Calculated properties

TiN in Fm3̄m, no. 225 (constant hydrostatic P = 8 GPa, tension ∥ [111], other σ_ij relaxed, σ and ε referenced to the state under P alone) was studied in DFT-r2SCAN (remark: past the first instability in r2SCAN), where its d_min(Ti–N) at peak stress (neighbor pairs of the unstrained lattice) equals 2.37 Å and its max. Ti-N interatomic distance at max. stress (zero-strain neighbor list) equals 2.37 Å.